The recoil ejection of F from the surface of reconstructed bare monoclinic HfO2(001) with O then replaced by 2 F at 0.9 per nm² (1.06 nm² slab at 0 K, outermost F launched along the outward normal, 2 bonds to substrate Hf) was studied in r2SCAN (remark: on a coarse k-mesh that may miss the band edges), where its computed pre-recoil slab bandgap equals 4.29 eV.